Within r2SCAN on HSE06 geometries, Si_Al-Zn_Al in alpha-Al2O3 in R-3c, rhombohedral (charge -1, spin 1/2, about C1 symmetry, nucleus: Al with 6 O at 1.84 to 1.97 Å, 3.37 Å from the atom with the most spin) (remark: this charge is never the stable one; the isotropic part lacks core polarization) is found to have a ²⁷Al isotropic hyperfine coupling constant of 19.7 MHz and a b(²⁷Al) = (A∥ − A_iso)/2 of 1.07 MHz.
Within DD-PBE0 on HSE06 geometries, Be_Al-Li_Al in wurtzite AlN (charge -1, spin 1, about C1 symmetry, nucleus: Al with 4 N at 1.85 to 1.92 Å, 3.09 Å from the atom with the most spin) (remark: the isotropic part lacks core polarization) is found to have a ²⁷Al isotropic hyperfine coupling constant of -13.1 MHz and a b(²⁷Al) = (A∥ − A_iso)/2 of 0.51 MHz.